Calculated properties

- Zr5C2N3 (R-3m, #166), neutral V_N center (site 2 of 2), 40-atom supercell: PBE density of states within about 0.4 eV of the Fermi energy 0.268 states/eV per atom